When the Al_Hf–V_O pair in ferroelectric orthorhombic hafnia (charge 0, spin 1/2, on the O site with 4 Hf at a mean 2.18 Å, about C1 symmetry, nucleus: Hf with 6 O at 2.03 to 2.22 Å, 3.5 Å from the atom with the most spin) is calculated with PBEsol on HSE06 geometries (remark: hardly checked against measurements for such a metal; the electron may be partly the host's own; the orbital term is left out, and may be large; the isotropic part lacks core polarization), the ¹⁷⁷Hf isotropic hyperfine parameter a_iso is 113 MHz and the dipolar ¹⁷⁷Hf hyperfine coupling constant T (A∥ = a_iso + 2T) is 11.6 MHz.